DFT results

DFT-PBEsol run on Hg₄SSe₄Te₅Zn₆ (space group Pm, no. 6) (remark: doubtful: it includes the strain energy of another functional's geometry) finished: formation energy referenced to the R3m phases of Hg₂Zn₃S₃Se₂ and Hg₂Zn₃Te₃Se₂ = 6.045 meV/atom